{"compound": "Pb2HfTiO6", "space_group": "Imm2", "system": "at 4 GPa", "method": "HSE06", "lowest optical phonon at the zone centre (negative if imaginary) [cm⁻¹]": 40.56}
{"compound": "TaNbCN", "space_group": "Pmm2", "method": "PET-OMat-S (machine-learned potential)", "lowest optical phonon at the zone centre (negative if imaginary) [cm⁻¹]": 166.6}
{"compound": "Ga5N3As2", "space_group": "R3m", "system": "on the lattice of Ga5N3P2", "method": "PET-OMat-S (machine-learned potential)", "lowest optical phonon at the zone centre (negative if imaginary) [cm⁻¹]": 46.21}
{"compound": "alpha-MgCl2", "space_group": "R-3m", "method": "PBEsol+D3", "lowest optical phonon at the zone centre (negative if imaginary) [cm⁻¹]": 163.3}
{"compound": "Pb2CaAsBr2Cl", "space_group": "P4/mmm", "method": "LDA", "remark": "doubtful", "lowest optical phonon at the zone centre (negative if imaginary) [cm⁻¹]": -39.44}
{"compound": "AlZnAuSc", "space_group": "F-43m", "method": "r2SCAN", "lowest optical phonon at the zone centre (negative if imaginary) [cm⁻¹]": 104.1, "electrons' mean free path at 300 K [nm]": 5.334}
{"compound": "Co7Ir", "space_group": "Fm-3m", "method": "PET-OMat-S (machine-learned potential)", "lowest optical phonon at the zone centre (negative if imaginary) [cm⁻¹]": 91.57}
{"compound": "NiHg", "space_group": "Pm-3m", "system": "-2.25% biaxial strain in the (001) plane, other dimensions held", "method": "HISS", "lowest optical phonon at the zone centre (negative if imaginary) [cm⁻¹]": 204.5}
{"compound": "Ta6NiPt3", "space_group": "Amm2", "system": "-0.75% biaxial strain in the (100) plane", "method": "PET-OMat-S (machine-learned potential)", "lowest optical phonon at the zone centre (negative if imaginary) [cm⁻¹]": 50.00}
{"compound": "Sr3Lu2Ag2O5Se2", "space_group": "I4/mmm", "system": "on the lattice of Sr3Sc2Ag2O5Se2", "method": "PBEsol", "lowest optical phonon at the zone centre (negative if imaginary) [cm⁻¹]": -78.82}
{"compound": "MgAuF4", "space_group": "P21/c", "method": "PBEsol", "lowest optical phonon at the zone centre (negative if imaginary) [cm⁻¹]": -64.01}
{"compound": "Au2GeS3", "space_group": "Cmc21", "method": "r2SCAN", "lowest optical phonon at the zone centre (negative if imaginary) [cm⁻¹]": 32.89}
{"compound": "Cd3SnSTe3", "space_group": "Pm", "system": "on the lattice of SnGe3STe3", "method": "MACE-MPA-0 (machine-learned potential)", "lowest optical phonon at the zone centre (negative if imaginary) [cm⁻¹]": 24.85}
{"compound": "LaMgNi2Ga2", "space_group": "P-3m1", "method": "HSE06", "lowest optical phonon at the zone centre (negative if imaginary) [cm⁻¹]": 97.99}
{"compound": "Al4In3P4As3", "space_group": "R3m", "method": "r2SCAN", "lowest optical phonon at the zone centre (negative if imaginary) [cm⁻¹]": 31.97}
{"compound": "V4CN3", "space_group": "Cmm2", "method": "PBEsol", "lowest optical phonon at the zone centre (negative if imaginary) [cm⁻¹]": 275.9, "electron-phonon coupling constant λ": 0.282, "electrons' mean free path at 300 K [nm]": 5.316}